1. hydroxylated α-Al2O3(0001), with 15.3 bridging OH per nm², O atom (in C3NiO3; bonded to C; one of 3 alike) of the adsorbed product of the step Ni(CO)4 → Ni(CO)3* + CO, coverage 0.73 per nm²: HSE06 ΔSCF on r2SCAN+rVV10 geometries (remark: its lab check passed, but had no case like this; the product may have lower forms; less sure, as electrons probably drifted into a level that the hole pulls down) BE(O 1s) relative to E_vac of the surface prior to adsorption (single-line experimental calibration) 538.23 eV, E_B(O 1s) − E_B(substrate O 1s) 4.08 eV
2. the aqueous equilibrium [Rh(NH3)3(H2O)3]³⁺ + NH3 ⇌ [Rh(NH3)4(H2O)2]³⁺ + H2O: ωB97M-V/C-PCM//B3LYP-D4 with no outer waters (remark: the same calculation in ωB97M-V/SMD missed its lab check) base-10 logarithm of the binding constant K at 25 °C 12.0
3. 5-atom copper cluster on the (110) surface of silicon, each top Si atom capped by one H, lowest-energy structure found, unreacted with the surface: GGA-PBEsol (remark: the same calculation in r2SCAN+rVV10 missed its lab check; includes a change of depth between the clusters; a larger cell may hold a lower, longer shape; rests on an intact structure that is metastable against reacting with the surface) detachment energy of one atom to an isolated adatom -0.15 eV
4. hydroxylated (101) surface of α-cristobalite SiO₂, 4.9 OH nm⁻², all single silanols, reaction O-Ge(OEt)3* + Sb(SiMe3)3 → O-Ge(OEt)2(Sb(SiMe3)2)* + SiMe3(OEt) (ligand swap with a co-reactant; following O-H* + Ge(OEt)4 → O-Ge(OEt)3* + EtOH; the grafted Ge is bonded to one O of the surface), in-plane supercell area 1.63 nm²: r2SCAN+rVV10 ΔZPE‡ (transition state minus adsorbed state) -0.03 eV, ΔZPE of the transition state relative to the separated reactants -0.04 eV, zero-point vibrational contribution to ΔE_ads in the pre-reaction state 0.00 eV, zero-point vibrational energy (ZPVE) correction to the reaction energy between separated reactants and separated products 0.01 eV
5. a-InGaO (In:Ga = 2:1), O atom (bonded to 1 In and 2 Ga at 1.87 to 2.37 Å), non-defective cell, melt-quench realization 5: r²SCAN (remark: such values missed their lab check; a learned potential made the glass) ¹⁷O NMR quadrupolar coupling parameter C_Q 5.92 MHz, EFG tensor asymmetry 0.65
6. cubic C [Fd-3m], complex formed by beryllium on a lattice site and oxygen on a lattice site, net magnetization 1 μB (q = -1), 0 μB (q = -2): DD-r2SCAN (remark: such values missed their lab check) energy released on relaxing charge state -1 from the equilibrium geometry of charge state -2 to its own 0.27 eV, S_HR in charge state -1, from the geometry of charge state -2 3.5, effective phonon energy at charge -1, -1/-2 configuration coordinate 76 meV, energy released on relaxing charge state -2 from the equilibrium geometry of charge state -1 to its own 0.23 eV, S_HR in charge state -2, from the geometry of charge state -1 3.2, effective phonon energy at charge -2, -1/-2 configuration coordinate 71 meV
7. orthorhombic Si₂Ti [Cmcm], antimony substitutional on silicon, lowest-energy inequivalent site: r²SCAN q_Bader(Sb) -0.51 e, atomic magnetic moment of antimony 0 Bohr magnetons, defect relaxation volume 11.9 Å^3, nearest Sb–Si separation 2.65 Å, nearest Sb–Ti separation 2.72 Å
8. NH₂/NH-terminated β-Si₃N₄(0001) (6.0 NH₂ nm⁻², 6.0 NH nm⁻²), band of the antisymmetric Si-N stretch of N bonded to Hf and two Si (one mode per cell) at the reacting site after the step N-HfCl2(NH2)* + NH3 → N-HfCl(NH2)2* + HCl (earlier: HfCl4 binds at N-H and loses Cl as HCl, then NH3 replaces the grafted group's Cl with NH2, releasing HCl), 1.5 nm² per periodic cell: GGA-PBEsol (remark: not checked against measurements; the product may have lower forms) infrared intensity I_⊥ (per cell, field perpendicular to the surface plane) 50 km/mol
9. product complex of the gas-phase reaction Mo(N(CH3)2)4 + Si(OH)(NH2)3 → Mo(OSi(NH2)3)(N(CH3)2)3 + HN(CH3)2, singlet; second reactant: a molecular model of a silanol on nitride; surface modeled: silicon nitride: r2SCAN-D4//ωB97X-D3(BJ) (remark: not checked against measurements; spin-contaminated) H_rel (298 K, separated reactants as zero) -70.9 kJ/mol
10. OZn, iridium substitutional on zinc, lowest-energy configuration for each charge state: HSE (remark: not checked against measurements) ΔV_rel (q = +2, E_F = E_V) 11.5 Å^3, trace of the relaxation volume tensor for q = +2, E_F at the CBM 16.6 Å^3, dE_f/dε_∥ ((001) biaxial strain, tension positive, charge state +2, E_F = E_VBM) -186 meV/%, strain sensitivity of the defect formation energy under [100] uniaxial tensile stress, signed minimum over orientations (q = +2, Fermi level at VBM) -73 meV/%, formation energy change per unit tensile strain under [100] uniaxial stress, highest value over orientations, q = +2, E_F at the valence band maximum -12 meV/%
11. Mo [Im-3m], randomly placed Ni atoms on Mo sites, 3.0 per 100 lattice sites: GGA-PBEsol Fermi-level DOS per atom 0.64 states/(eV atom)
12. clean m-HfO₂(-111), C atom (in C3H7O; bonded to H, O and 2 C) of the adsorbed product of the step Ti(OiPr)4 → Ti(OiPr)3* + OiPr*, surface concentration Γ = 0.76 nm⁻²: r2SCAN+rVV10 (remark: the product may have lower forms) C–H bond length 1.10 Å, C–O bond length 1.40 Å, bond length d(C-C) 1.52 Å, z coordinate relative to the highest non-hydrogen atom of the slab without adsorbate 2.4 Å